orthorhombic ScCo2BC (Cmcm, orthorhombic) / r²SCAN / plasma energy 3.37 eV / √⟨v_F²⟩ 2.82 ×10⁵ m/s / interconnect figure of merit ρλ 13.3 ×10⁻¹⁶ Ω m² / minimum plasma energy ħω_p 3.02 eV / ħω_p (max) 3.58 eV / resistivity–mean free path product along the best axis 11.5 ×10⁻¹⁶ Ω m²
orthorhombic Sr3Ca4 (Immm, orthorhombic) / r²SCAN / plasma energy 3.20 eV / √⟨v_F²⟩ 4.26 ×10⁵ m/s / interconnect figure of merit ρλ 22.4 ×10⁻¹⁶ Ω m² / minimum plasma energy ħω_p 2.99 eV / ħω_p (max) 3.32 eV / resistivity–mean free path product along the best axis 21.3 ×10⁻¹⁶ Ω m²
tetragonal Ba5ZnIn4 (P4/mmm, tetragonal) / r²SCAN / plasma energy 3.76 eV / √⟨v_F²⟩ 5.09 ×10⁵ m/s / interconnect figure of merit ρλ 19.9 ×10⁻¹⁶ Ω m² / minimum plasma energy ħω_p 2.75 eV / ħω_p (max) 4.17 eV / resistivity–mean free path product along the best axis 16.5 ×10⁻¹⁶ Ω m²
tetragonal TaNi9Ge2 (P4/mmm, tetragonal) / r²SCAN / plasma energy 2.21 eV / √⟨v_F²⟩ 2.54 ×10⁵ m/s / interconnect figure of merit ρλ 27.3 ×10⁻¹⁶ Ω m² / minimum plasma energy ħω_p 1.22 eV / ħω_p (max) 2.56 eV / resistivity–mean free path product along the best axis 20.9 ×10⁻¹⁶ Ω m²
monoclinic Hf4Ti2Al3N3 (C2/c, monoclinic) / r²SCAN / plasma energy 3.19 eV / √⟨v_F²⟩ 3.97 ×10⁵ m/s / interconnect figure of merit ρλ 20.6 ×10⁻¹⁶ Ω m² / minimum plasma energy ħω_p 2.58 eV / ħω_p (max) 3.48 eV / resistivity–mean free path product along the best axis 18.4 ×10⁻¹⁶ Ω m²
tetragonal RhZnAl2 (I-4m2, tetragonal) / r²SCAN / plasma energy 5.84 eV / √⟨v_F²⟩ 8.41 ×10⁵ m/s / interconnect figure of merit ρλ 13.1 ×10⁻¹⁶ Ω m² / minimum plasma energy ħω_p 4.83 eV / ħω_p (max) 6.29 eV / resistivity–mean free path product along the best axis 11.7 ×10⁻¹⁶ Ω m²
orthorhombic ThNi (Pnma, orthorhombic) / r²SCAN / plasma energy 2.74 eV / √⟨v_F²⟩ 2.81 ×10⁵ m/s / interconnect figure of merit ρλ 20.3 ×10⁻¹⁶ Ω m² / minimum plasma energy ħω_p 2.38 eV / ħω_p (max) 2.94 eV / resistivity–mean free path product along the best axis 17.6 ×10⁻¹⁶ Ω m²
tetragonal ordered SrNi2Sn1.5Ge0.5 (P-4m2, tetragonal) / r²SCAN / plasma energy 4.40 eV / √⟨v_F²⟩ 5.16 ×10⁵ m/s / interconnect figure of merit ρλ 13.5 ×10⁻¹⁶ Ω m² / minimum plasma energy ħω_p 2.96 eV / ħω_p (max) 4.97 eV / resistivity–mean free path product along the best axis 10.4 ×10⁻¹⁶ Ω m²
orthorhombic Mg2CuGa3 (Pmm2, orthorhombic) / r²SCAN / plasma energy 7.38 eV / √⟨v_F²⟩ 11.2 ×10⁵ m/s / interconnect figure of merit ρλ 10.9 ×10⁻¹⁶ Ω m² / minimum plasma energy ħω_p 5.46 eV / ħω_p (max) 9.82 eV / resistivity–mean free path product along the best axis 7.09 ×10⁻¹⁶ Ω m²
monoclinic ordered CaSn0.5Ge0.5 (P21/m, monoclinic) / r²SCAN / plasma energy 2.93 eV / √⟨v_F²⟩ 4.90 ×10⁵ m/s / interconnect figure of merit ρλ 30.9 ×10⁻¹⁶ Ω m² / minimum plasma energy ħω_p 2.24 eV / ħω_p (max) 3.25 eV / resistivity–mean free path product along the best axis 23.9 ×10⁻¹⁶ Ω m²
monoclinic Ag2Au5Al2 (C2/m, monoclinic) / r²SCAN / plasma energy 6.49 eV / √⟨v_F²⟩ 10.2 ×10⁵ m/s / interconnect figure of merit ρλ 12.7 ×10⁻¹⁶ Ω m² / minimum plasma energy ħω_p 5.35 eV / ħω_p (max) 7.41 eV / resistivity–mean free path product along the best axis 10.4 ×10⁻¹⁶ Ω m²
tetragonal LaNiRhSi2 (I-4m2, tetragonal) / r²SCAN / plasma energy 4.27 eV / √⟨v_F²⟩ 4.71 ×10⁵ m/s / interconnect figure of merit ρλ 13.8 ×10⁻¹⁶ Ω m² / minimum plasma energy ħω_p 3.77 eV / ħω_p (max) 5.13 eV / resistivity–mean free path product along the best axis 10.7 ×10⁻¹⁶ Ω m²
monoclinic Hf2Zr4C3P3 (C2/c, monoclinic) / r²SCAN / plasma energy 4.17 eV / √⟨v_F²⟩ 5.01 ×10⁵ m/s / interconnect figure of merit ρλ 14.6 ×10⁻¹⁶ Ω m² / minimum plasma energy ħω_p 1.80 eV / ħω_p (max) 4.95 eV / resistivity–mean free path product along the best axis 10.3 ×10⁻¹⁶ Ω m²
tetragonal Ca2MgPt3Zn4 (P-4m2, tetragonal) / r²SCAN / plasma energy 4.26 eV / √⟨v_F²⟩ 6.10 ×10⁵ m/s / interconnect figure of merit ρλ 17.3 ×10⁻¹⁶ Ω m² / minimum plasma energy ħω_p 3.69 eV / ħω_p (max) 4.52 eV / resistivity–mean free path product along the best axis 15.4 ×10⁻¹⁶ Ω m²
Mn2CrGa (P4/mmm) / r²SCAN / plasma energy 4.62 eV / √⟨v_F²⟩ 5.16 ×10⁵ m/s / interconnect figure of merit ρλ 13.4 ×10⁻¹⁶ Ω m² / minimum plasma energy ħω_p 4.05 eV / ħω_p (max) 5.59 eV / resistivity–mean free path product along the best axis 9.82 ×10⁻¹⁶ Ω m²
tetragonal VNiRhPt (I-4m2, tetragonal) / r²SCAN / plasma energy 3.89 eV / √⟨v_F²⟩ 3.05 ×10⁵ m/s / interconnect figure of merit ρλ 11.2 ×10⁻¹⁶ Ω m² / minimum plasma energy ħω_p 3.85 eV / ħω_p (max) 3.90 eV / resistivity–mean free path product along the best axis 10.5 ×10⁻¹⁶ Ω m²
tetragonal Sr5In2Bi (I4/mcm, tetragonal) / r²SCAN / plasma energy 1.56 eV / √⟨v_F²⟩ 3.03 ×10⁵ m/s / interconnect figure of merit ρλ 68.7 ×10⁻¹⁶ Ω m² / minimum plasma energy ħω_p 1.47 eV / ħω_p (max) 1.71 eV / resistivity–mean free path product along the best axis 58.7 ×10⁻¹⁶ Ω m²
rhombohedral HfZn3 (R-3m, rhombohedral) / r²SCAN / plasma energy 3.89 eV / √⟨v_F²⟩ 5.06 ×10⁵ m/s / interconnect figure of merit ρλ 18.0 ×10⁻¹⁶ Ω m² / minimum plasma energy ħω_p 3.87 eV / ħω_p (max) 3.92 eV / resistivity–mean free path product along the best axis 17.0 ×10⁻¹⁶ Ω m²
orthorhombic Mg11Ir4In9 (Cmmm, orthorhombic) / r²SCAN / plasma energy 4.03 eV / √⟨v_F²⟩ 6.14 ×10⁵ m/s / interconnect figure of merit ρλ 19.8 ×10⁻¹⁶ Ω m² / minimum plasma energy ħω_p 3.67 eV / ħω_p (max) 4.28 eV / resistivity–mean free path product along the best axis 17.7 ×10⁻¹⁶ Ω m²
rhombohedral La2Co (R-3m, rhombohedral) / r²SCAN / plasma energy 4.32 eV / √⟨v_F²⟩ 4.34 ×10⁵ m/s / interconnect figure of merit ρλ 12.3 ×10⁻¹⁶ Ω m² / minimum plasma energy ħω_p 3.58 eV / ħω_p (max) 4.65 eV / resistivity–mean free path product along the best axis 10.7 ×10⁻¹⁶ Ω m²
orthorhombic Y2Pd3Al5 (Ibam, orthorhombic) / r²SCAN / plasma energy 2.43 eV / √⟨v_F²⟩ 3.23 ×10⁵ m/s / interconnect figure of merit ρλ 30.5 ×10⁻¹⁶ Ω m² / minimum plasma energy ħω_p 1.97 eV / ħω_p (max) 3.15 eV / resistivity–mean free path product along the best axis 19.3 ×10⁻¹⁶ Ω m²
Sr3Rh7Si2 (R-3m) / r²SCAN / plasma energy 2.85 eV / √⟨v_F²⟩ 3.01 ×10⁵ m/s / interconnect figure of merit ρλ 20.3 ×10⁻¹⁶ Ω m² / minimum plasma energy ħω_p 2.75 eV / ħω_p (max) 3.05 eV / resistivity–mean free path product along the best axis 17.6 ×10⁻¹⁶ Ω m²
Ca2Pd2Bi (Immm) / r²SCAN / plasma energy 3.76 eV / √⟨v_F²⟩ 5.61 ×10⁵ m/s / interconnect figure of merit ρλ 24.0 ×10⁻¹⁶ Ω m² / minimum plasma energy ħω_p 0.63 eV / ħω_p (max) 5.69 eV / resistivity–mean free path product along the best axis 12.3 ×10⁻¹⁶ Ω m²
Nb3CoB7 (Cmcm) / r²SCAN / plasma energy 3.49 eV / √⟨v_F²⟩ 3.37 ×10⁵ m/s / interconnect figure of merit ρλ 14.7 ×10⁻¹⁶ Ω m² / minimum plasma energy ħω_p 3.44 eV / ħω_p (max) 3.57 eV / resistivity–mean free path product along the best axis 14.4 ×10⁻¹⁶ Ω m²
hexagonal HfZrSnC (P63mc, hexagonal) / r²SCAN / plasma energy 5.02 eV / √⟨v_F²⟩ 6.61 ×10⁵ m/s / interconnect figure of merit ρλ 14.4 ×10⁻¹⁶ Ω m² / minimum plasma energy ħω_p 3.81 eV / ħω_p (max) 5.52 eV / resistivity–mean free path product along the best axis 12.4 ×10⁻¹⁶ Ω m²
rhombohedral CaCu4As2 (R-3m, rhombohedral) / r²SCAN / plasma energy 3.18 eV / √⟨v_F²⟩ 5.88 ×10⁵ m/s / interconnect figure of merit ρλ 29.4 ×10⁻¹⁶ Ω m² / minimum plasma energy ħω_p 2.95 eV / ħω_p (max) 3.29 eV / resistivity–mean free path product along the best axis 27.5 ×10⁻¹⁶ Ω m²
orthorhombic CsPuSeF2 (Cmcm, orthorhombic) / r2SCAN+rVV10 / plasma energy 0.31 eV / √⟨v_F²⟩ 2.44 ×10⁵ m/s / minimum plasma energy ħω_p 0.01 eV / ħω_p (max) 0.40 eV / resistivity–mean free path product along the best axis 789 ×10⁻¹⁶ Ω m² / spin polarisation of the current 100 %
orthorhombic Hf4CoGa3 (Pmm2, orthorhombic) / r²SCAN / plasma energy 2.52 eV / √⟨v_F²⟩ 2.89 ×10⁵ m/s / interconnect figure of merit ρλ 24.4 ×10⁻¹⁶ Ω m² / minimum plasma energy ħω_p 1.70 eV / ħω_p (max) 3.26 eV / resistivity–mean free path product along the best axis 14.8 ×10⁻¹⁶ Ω m²
BaMgPtAl (R3m) / r²SCAN / plasma energy 4.16 eV / √⟨v_F²⟩ 6.22 ×10⁵ m/s / interconnect figure of merit ρλ 19.8 ×10⁻¹⁶ Ω m² / minimum plasma energy ħω_p 1.00 eV / ħω_p (max) 5.04 eV / resistivity–mean free path product along the best axis 13.7 ×10⁻¹⁶ Ω m²
YGaSn (P3m1) / r²SCAN / plasma energy 1.52 eV / √⟨v_F²⟩ 7.01 ×10⁵ m/s / interconnect figure of merit ρλ 155 ×10⁻¹⁶ Ω m² / minimum plasma energy ħω_p 1.50 eV / ħω_p (max) 1.58 eV / resistivity–mean free path product along the best axis 148 ×10⁻¹⁶ Ω m²
Ca8Ni2Ag (P-1) / r²SCAN / plasma energy 2.77 eV / √⟨v_F²⟩ 3.50 ×10⁵ m/s / interconnect figure of merit ρλ 24.1 ×10⁻¹⁶ Ω m² / minimum plasma energy ħω_p 2.55 eV / ħω_p (max) 3.06 eV / resistivity–mean free path product along the best axis 20.7 ×10⁻¹⁶ Ω m²
tetragonal NbVSn (I4mm, tetragonal) / r²SCAN / plasma energy 3.23 eV / √⟨v_F²⟩ 4.06 ×10⁵ m/s / interconnect figure of merit ρλ 20.4 ×10⁻¹⁶ Ω m² / minimum plasma energy ħω_p 3.21 eV / ħω_p (max) 3.27 eV / resistivity–mean free path product along the best axis 20.0 ×10⁻¹⁶ Ω m²